Calculated properties

[PBE] Ta₂NbCo₃Ge₂Si in Amm2 (remark: doubtful: it includes the strain energy of another functional's geometry): Nb₃Co₃Ge₂Si–Ta₃Co₃Ge₂Si mixing energy (P6̄2m endmembers as reference) = -0.859 meV per atom